{"formula": "Cs2AgYBr6", "sg": "P4/mmm", "case": "P4/mmm order with 33% unlike pairs", "xc": "B3LYP", "remark": "doubtful: it includes the strain energy of another functional's geometry", "relative energy vs. Fm-3m ordering [meV/atom]": 39.22}
{"formula": "Sr2ZrTiO6", "sg": "No. 123", "case": "ordered, space group P4/mmm, 67% unlike pairs", "xc": "PET-OMat-S+D3(BJ) (machine-learned potential)", "relative energy vs. Fm-3m ordering [meV/atom]": 13.37}